ordered Ta₀.₅Nb₀.₅P (010) surface (space group #7), 14.1 Å thick film by PET-OMat-S (machine-learned potential) => surface energy 2.23 J/m²
Cd₂HgS₂Se (11-20) surface (space group #156), 6.4 Å thick film by PET-OMat-S (machine-learned potential) => surface energy 0.28 J/m²
AlRe₂SbY₂ (010) surface (space group #38), 8.4 Å thick film by PBE (remark: doubtful: it includes the strain energy of another functional's geometry) => surface energy 1.60 J/m²
quartz-type GeO₂ (0001) surface, 9.6 Å thick film by rigid-ion Morse (force field) => surface energy 1.22 J/m²
B32 InNa (001) surface, 7.4 Å thick film by PBE => surface energy 0.43 J/m²
Ti (space group P6/mmm), (10-10) surface, 14.5 Å film by MEAM (force field) => surface energy 2.77 J/m² [measured: Ti (P63/mmc): mean surface energy = 1.7 J/m²]
ordered MgSe₀.₄Te₀.₆ (100) surface (space group #12), 4.6 Å thick film by PBEsol+D3 (remark: doubtful: it includes the strain energy of another functional's geometry) => surface energy 0.57 J/m²
GeNiPdSi (010) surface (space group #26), 17.7 Å thick film by RPBE (remark: doubtful: it includes the strain energy of another functional's geometry) => surface energy 1.19 J/m²